Compound; Symmetry; System; Functional; Local magnetic moment on the solute atom [μ_B]; ΔM_tot (defective minus pristine cell) [μ_B]
Ta; Im-3m; substitutional chromium; DFT (r2SCAN); 2.5; 1.5
W; Im-3m; Mn on W's site; DFT (r2SCAN); 3.1; 3.2
Ni; -; substitutional ruthenium; RPBE; 0.9; 0.4
bcc Fe; Im-3m; Ag on Fe's site; RPBE; 0.1; 1.0
Pt; -; substitutional nickel; DFT-PBEsol; 0.7; 2.1
Cu; -; substitutional cobalt; DFT (r2SCAN); 1.8; 1.8
hcp Co; P63/mmc; Si on Co's site; RPBE; -0.1; -3.1
Ru; -; chromium-vacancy complex, most stable configuration on the diffusion path; DFT-PBEsol; 0.0; 0.0